Compound  System  Method  r(F-C) at the TS, bond broken [Å]  ω_imag at the TS, lower bound on its absolute value [cm-1]
clean Re(0001) surface  etch step CHF3(g) → CHF2 (on 3 Re) + F (on 1 Re) (CHF3 breaking its C-F bond), 1.05 nm^2 surface supercell  r2SCAN+rVV10  2.23  225